First-principles data

With r2SCAN on HSE06 geometries, we obtain for a pair made of a gallium dopant on an aluminum site and an yttrium dopant on an aluminum site in wurtzite AlN (charge +1, spin 1/2, about C1 symmetry, nucleus: Al with 4 N at 1.85 to 1.90 Å, 5.23 Å from the atom with the most spin) a quadrupole coupling eQVzz/h of ²⁷Al of 2.37 MHz and a net spin on the atom (in its Voronoi cell) of 0.000 electrons. With r2SCAN on HSE06 geometries, we obtain for a pair made of a carbon dopant on an aluminum site and a gallium dopant on an aluminum site in α-Al2O3 [#167] (charge 0, spin 1/2, about C1 symmetry, nucleus: Al with 6 O at 1.75 to 2.17 Å, 3.15 Å from the atom with the most spin, mean of 2 alike) (remark: this charge is never the stable one; the sign means little, as η is near 1) a quadrupole coupling eQVzz/h of ²⁷Al of -8.14 MHz.